PBE gives In2AlGaSn8P4 in P-6m2 (remark: doubtful: the cell and its end members may not have kept one structure) an InAlSn4P2–InGaSn4P2 mixing energy (P-6m2 endmembers as reference) of 0.199 meV atom⁻¹.